Calculated properties

formula & space group & system & theory & remark & result \\
\hline
tetragonal NbCrN & #129 & selenium-for-nitrogen substitution, substituted fraction x = 1/8 & PBEsol & - & mean density of states in a window of roughly ±0.4 eV centred on E$_F$ 0.452 states/eV per atom \\
trigonal TaMn$_3$ & #156 & neutral tantalum-site vacancy (next to 12 Mn and 4 Ta), supercell of 36 atoms & SOGGA & not the ground state; doubtful: the cells may be in different spin or electronic states, so their differences needn't come from the stated change & mean density of states in a window of roughly ±0.4 eV centred on E$_F$ 1.391 states/eV per atom; near-E$_F$ spin polarization 1.84 %; total spin magnetic moment of the cell 14.86 μ_B \\